Simulation summary

| compound | symmetry | functional | remark | mixing enthalpy with respect to R3m Cd2Hg3STe4 and R3m Zn2Hg3STe4 [meV per atom] |
|---|---|---|---|---|
| ZnCd3Hg6S2Te8 | Cm | HSE06 hybrid DFT | doubtful: it includes the strain energy of another functional's geometry | -11.02 |